{"formula": "C", "sg": "Fd-3m", "case": "Zn on C's site, charge 0, spin 1, about C2v symmetry, nucleus: C with 3 C at 1.49 to 1.50 Å and 1 Zn at 1.84 Å, with the most spin, mean of 2 alike", "xc": "DFT-HSE06", "principal ¹³C hyperfine value (smallest in size) [MHz]": 9.43, "principal ¹³C hyperfine value (middle in size) [MHz]": 10.7, "principal ¹³C hyperfine value (largest in size) [MHz]": 86.9, "core-polarization part of the isotropic ¹³C hyperfine coupling [MHz]": -30.6}
{"formula": "4H-SiC", "case": "Ti_{Si}–Oᵢ, 4H polytype, charge +1, spin 1/2, on the quasi-cubic site of Si, about Cs symmetry, nucleus: C with 4 Si at 1.88 to 1.89 Å, 2.9 Å from the atom with the most spin, mean of 2 alike", "xc": "DFT-HSE06", "principal ¹³C hyperfine value (smallest in size) [MHz]": 10.8, "principal ¹³C hyperfine value (middle in size) [MHz]": 11.2, "principal ¹³C hyperfine value (largest in size) [MHz]": 25.0, "core-polarization part of the isotropic ¹³C hyperfine coupling [MHz]": -4.74}